| Formula | Space group | Theory | Computed min. direct gap [eV] | Computed fundamental gap including spin–orbit effects [eV] |
|---|---|---|---|---|
| Cs3RbCd2Cl8 | P-3m1, #164 | DFT-HSE06 | 5.52 | 5.48 |